First-principles data

With r2SCANh, we obtain for monoclinic ruthenium tetroxide (C2/c) (biaxially strained by +2% in the (001) plane) a computed band gap Eg of 3.3 eV.
With hybrid DFT (HSE06), we obtain for tetragonal Y₄LuP₅ (I4/m) (biaxially strained by +1% in the (001) plane) a computed band gap Eg of 0.0 eV.